{"compound": "C segregated to the Σ3 (112)[1-10] coherent twin STGB in body-centred cubic Mo", "system": "with 1.37 solute atoms per square nanometre", "method": "PBEsol", "remark": "the same calculation in r2SCAN missed its lab check", "segregation energy at the most stable site, relative to the most stable site in bulk Mo (negative = bound) [eV]": -1.33}